Ba6 S8 Zr1 (#225); HSE06; computed Eg^dir 3.18 eV
(001)-oriented ordered SnSe0.5S0.5 surface (#26); r2SCAN+rVV10; surface energy σ 0.27 J m-2
(10-11)-oriented LiMnO4·3H2O surface (#186), nonmagnetic calculation; r2SCAN (remark: may be polar); surface energy σ 0.29 J m-2
(010)-oriented In1 Na1 Sn2 surface (#19); r2SCAN; surface energy σ 0.52 J m-2
Ga1 Mn1 V2 (#71); PBEsol+DMFT at 600 K with a fixed double counting, paramagnetic; DMFT-calculated electronic gap of the paramagnet 0.0 eV; DMFT mass enhancement 2.17; γ_DMFT per f.u. 26.7 mJ/(mol K²); largest instantaneous local magnetic moment along one axis from DMFT 2.38 Bohr magnetons; DMFT persistent local moment 1.33 Bohr magnetons
MnFe4 (Fmmm), (011) surface; r2SCAN; surface energy σ 2.22 J m-2
(201)-oriented S1 Si1 Te1 surface (#12); r2SCAN+rVV10; surface energy σ 0.13 J m-2
Mg2 Ni7 (#12); PBEsol; volume per atom 12.0 Å³ per atom
Al2 Au1 Nb1 (#123); r2SCAN; volume per atom 16.3 Å³ per atom
(1-10)-oriented Al1 Cu2 In1 S1 Se3 surface (#1); r2SCAN; surface energy σ 0.46 J m-2
Zr5Mn (Cmmm); r2SCAN; total magnetic moment per atom 0.00 Bohr magnetons per atom
O6 Sn1 V2 (#12); DFT (HSE06); bandgap of the HSE06 calculation used as input to G0W0 2.25 eV